Within PBEsol on r²SCAN geometries, glide by [100] on the (001) slip plane of cubic CoSi<sub>2</sub> (Fm-3m) (slip between atomic layers 1.30 Å apart, 2% in-plane biaxial tension) (remark: not checked against measurements) is found to have a γ<sub>usf</sub> with in-plane atomic positions held fixed and relaxation along the plane normal of 1852 mJ/m². Within transition-state theory on r²SCAN+rVV10, the reaction SiMe3Cl → C3H8ClSi* + H* (by C-H scission; SiMe3Cl = chlorotrimethylsilane) on clean Mo(110) (lateral cell area 1.12 nm², under 10 Pa of gas) (remark: this method missed its lab check on sticking probabilities; assumes that the H is carried off; with estimated vibrations) is found to have a log10 of the site-normalised net rate (s⁻¹) at 150 °C, parallel reactions not considered of 4.0, a log10 of the site-normalised net rate (s⁻¹) at 250 °C, parallel reactions not considered of 3.4, a log10 of the site-normalised net rate (s⁻¹) at 350 °C, parallel reactions not considered of 3.0 and a log10 of the site-normalised net rate (s⁻¹) at 450 °C, parallel reactions not considered of 2.7. the gas-phase reaction F2 → 2 F was studied in r²SCAN-D4//PBE0-D3(BJ) (remark: not checked against measurements), where its enthalpy of reaction at 298 K equals 155.1 kJ/mol. Within PBE0-D3(BJ)//ωB97X-D3(BJ), the gas-phase reaction of Sn(NH<sub>2</sub>) with a free electron to produce Sn and the NH<sub>2</sub>⁻ anion (remark: not checked against measurements; an atom's spin-orbit lowering may be too small) is found to have a thermodynamic threshold energy at 0 K of 2.43 eV.